We ran vdW-DF2 on Ba replacing La (Ba(La)) in Pd5LaP (space group P4/mmm, no. 123) (1 in 4) and found that its substitution energy is 1.58 eV.
We ran r²SCAN+D3(BJ)-ATM on Sb replacing S (Sb(S)) (site 4 of 4) in ordered Cd0.8Hg0.2S0.8Se0.2 (space group P1, no. 1) (1 in 16) (remark: doubtful: it includes the strain energy of another functional's geometry) and found that its substitution energy is 2.33 eV.
We ran r²SCAN+D3(BJ) on Te replacing In (Te(In)) in α-copper indium selenide (1 in 8) (remark: doubtful: it includes the strain energy of another functional's geometry) and found that its substitution energy is 3.00 eV.
We ran r²SCAN on Pt replacing Co (Pt(Co)) in L12 Co3Ti (space group Pm-3m, no. 221) (1 in 24) (remark: doubtful) and found that its substitution energy is -1.14 eV.
When Ag replacing Cd (Ag(Cd)) in ordered Cd0.25Zn0.75O (space group Pmn21, no. 31) (1 in 4) is calculated with HSE06, the substitution energy is 3.33 eV.
When Ir substituting for Co in Be4CoAl (space group F-43m) (1 in 8) is calculated with GGA-PBEsol, the substitution energy is -1.20 eV.
When Te replacing S (Te(S)) in Pb3SSe2 (space group C2/c, no. 15) (1 in 6) is calculated with GGA-PBEsol, the substitution energy is 0.53 eV.
We ran GGA-PBEsol on As substituting for Si in HfNi2Si2 (space group I4/mmm) (1 in 18) and found that its substitution energy is 0.69 eV.